{"formula": "tetragonal PtPdNi₆", "sg": "P4/mmm, No. 123", "case": "Mn_Pd center, 1 out of 4", "xc": "r2SCAN", "energy of substitution [eV]": -0.9}